Computed values

Calculations on MoCl₅ over hydroxylated h-La₂O₃(0001) (hexagonal, 10.0 OH per nm²) (adsorbed as the whole molecule, 0.83 per square nanometre) with r2SCAN+rVV10 (remark: one of several forms of this termination; the surface is metastable, as it has a lower form; a bond of the surface opens) yield a min. d(Cl–La), adsorbate Cl to surface La of 3.00 Å, a min. d(Mo–O), adsorbate Mo to surface O of 1.75 Å, a min. d(H···Cl), H-bond with surface O-H as the donor of 2.16 Å and a largest change in Mo–Cl bond distance upon adsorption of 0.338 Å.